When rhombohedral MgS5Zn4 (R3m) (+1.5% isotropic strain within the (0001) plane) is calculated with PBE, the E_strain is 3.484 meV/atom and the average of the two in-plane principal stresses (tension taken as positive) is 1.915 GPa.